| compound | symmetry | case | theory | remark | result |
|---|---|---|---|---|---|
| wurtzite gallium(III) nitride | P6$_{3}$mc | P on the N site paired with a native N interstitial, charge +1, C1 symmetry, local vibrational mode: the highest of 6 found about its light atoms | PBEsol at r²SCAN's lattice | - | harmonic frequency 766 cm⁻¹ |
| wurtzite aluminum nitride | P6$_{3}$mc | B on the Al site paired with Ca on the Al site, charge -1, Cs symmetry, local vibrational mode: the 2nd highest of 3 | RPBE at r²SCAN's lattice | may lie within the host's longitudinal optical band | harmonic frequency 904 cm⁻¹ |
| θ-Al2O3 | C2/m | N on O's site next to N on O's site, charge +2, at a 3-fold site of O, Ci symmetry, local vibrational mode: the only one, mainly a stretch of N-N | PBEsol at r²SCAN's lattice | its lab check passed, but had no case like this | harmonic frequency 1489 cm⁻¹ |
| SiO$_{2}$(101) (α-cristobalite, 4.9 single silanols/nm²) | - | band of the bend of OH bonded to Hf (mixed with the bend of OH bonded to Hf and Si; Hf-O stretch of OH bonded to Hf; the lower in wavenumber of 2 such; one mode per cell) at the reacting site after the step Hf-O-H* + SiMe3(NMe2) → Hf-O-SiMe3* + HNMe2 (earlier: HfCl4 binds at O-H and loses Cl as HCl, then H2O replaces the grafted group's Cl with OH, releasing HCl (three times)), cell area 1.6 nm² | rev-vdW-DF2 | such values missed their lab check in r2SCAN+rVV10; another conformer than in r2SCAN+rVV10; the product may have lower forms; less sure, as it couples to atoms that were held | harmonic vibrational frequency 518 cm⁻¹ |
| Ge(001)-2×1 surface without adsorbates | - | band of the antisymmetric C-H stretch of CH3 bonded to Si (2 modes per cell) at the reacting site after the step SiH3CH3(g) → SiH2CH3* + H* (at the two atoms of one dimer (bare Ge and bare Ge)), cell area 2.6 nm² | GGA-PBEsol | the product may have lower forms | intensity-weighted ⟨ν̃_harm⟩ 3039 cm⁻¹ |
| β-Si$_{3}$N$_{4}$(10-10) with 4.5 NH$_{2}$/nm² and 4.5 NH/nm² | - | band of the N-H stretch of NH bonded to two Si (2 modes per cell) at the reacting site before the step N-H* + Hf(NMe2)4 → N-Hf(NMe2)3* + HNMe2, cell area 1.3 nm² | rev-vdW-DF2 | such values missed their lab check in r2SCAN+rVV10 | intensity-weighted ⟨ν̃_harm⟩ 3412 cm⁻¹ |
| otherwise clean Si(001)-2×1 | - | band of the scissor of SiH2 bonded to two Ge (one mode per cell) at the reacting site before the step SiH2* → SiH* + H* (bridging neighbouring atoms of two dimers in one row (Ge and Ge)), 2.4 nm² cell | r²SCAN+rVV10 | - | harmonic vibrational frequency 906 cm⁻¹; ω$_{harm}$ (D in place of H) 656 cm⁻¹ |
| uncovered (110) face of molybdenum | - | band of the rock of CH3 bonded to C (mixed with the skeletal bend at CH bonded to two C and N; the 7th highest in wavenumber of 8 such; one mode per cell) at the reacting site after the step SiH3(NiPr2) → SiH3* + NiPr2*, cell area 1.1 nm² | GGA-PBEsol | such values missed their lab check in r2SCAN+rVV10; the product may have lower forms | harmonic vibrational frequency 399 cm⁻¹ |
| uncovered (0001) face of ruthenium | - | band of the bend of CH bonded to two C, Pt and Ru (the 8th highest in wavenumber of 8 such; 2 modes per cell) at the reacting site after the step Pt(MeCp)Me3 → C9H15Pt* + H* (Pt(MeCp)Me3 dissociates at a C-H bond of the ring's methyl), cell area 1.0 nm² | rev-vdW-DF2 | such values missed their lab check in r2SCAN+rVV10; the product may have lower forms | intensity-weighted ⟨ν̃_harm⟩ 711 cm⁻¹ |
| uncovered (110) face of tungsten | - | band of the bend of CH bonded to two C and Ru (the 6th highest in wavenumber of 6 such; 3 modes per cell) at the reacting site after the step RuCp2 → Ru(C5H5)* + C5H5*, cell area 1.1 nm² | r²SCAN+rVV10 | such values missed their lab check in r2SCAN+rVV10; the product may have lower forms | intensity-weighted ⟨ν̃_harm⟩ 785 cm⁻¹; ω$_{harm}$ (D in place of H) 599 cm⁻¹ |
| Ir(111) with 0.25 ML of O in fcc hollows, (2×2) | - | band of the C-H stretch of CH2 bonded to two C (the 2nd highest in wavenumber of 3 such; one mode per cell) at the reacting site after the step Ru(EtCp)2 → C14H17Ru* + H* (Ru(EtCp)2 dissociates at a C-H bond of an ethyl's CH3), cell area 1.0 nm² | rev-vdW-DF2 | such values missed their lab check in r2SCAN+rVV10; the product may have lower forms | harmonic vibrational frequency 2739 cm⁻¹ |
| zincite (zinc(II) oxide) | - | N on the O site paired with an O-site vacancy, charge +1, Cs symmetry, local vibrational mode: the highest of 3 found about its light atoms | RPBE at r²SCAN's lattice | its lab check passed, but had no case like this | harmonic frequency 698 cm⁻¹ |
| beta-gallia | - | Mg on the Ga site paired with N on the O site, charge +3, at a 6-fold site of Ga and a 3-fold site of O, C1 symmetry, local vibrational mode: the highest of 2 | RPBE at r²SCAN's lattice | its lab check passed, but had no case like this | harmonic frequency 1070 cm⁻¹ |
| 4H-SiC | P63mc | As on Si's site next to interstitial C, 4H polytype, charge 0, Cs symmetry, local vibrational mode: the highest of 2, mainly a stretch of C-C | RPBE at r²SCAN's lattice | - | harmonic frequency 1414 cm⁻¹ |
| monoclinic zirconium oxide | - | Si on the Zr site paired with Ta on the Zr site, charge +1, C1 symmetry, local vibrational mode: the 2nd highest of 2, mainly a stretch of O-Si | HSE06 at r²SCAN's lattice | its lab check passed, but had no case like this | harmonic frequency 875 cm⁻¹ |
| uncovered (110) face of copper | - | band of the antisymmetric C-H stretch of CH3 bonded to Si (6 modes per cell) at the reacting site after the step SiMe3(NMe2) → SiMe3* + NMe2*, cell area 1.1 nm² | r²SCAN+rVV10 | such values missed their lab check in r2SCAN+rVV10; the product may have lower forms | intensity-weighted ⟨ν̃_harm⟩ 3065 cm⁻¹; anharmonic wavenumber ν̃_anh (Morse approximation) 2935 cm⁻¹; ω$_{harm}$ (D in place of H) 2265 cm⁻¹ |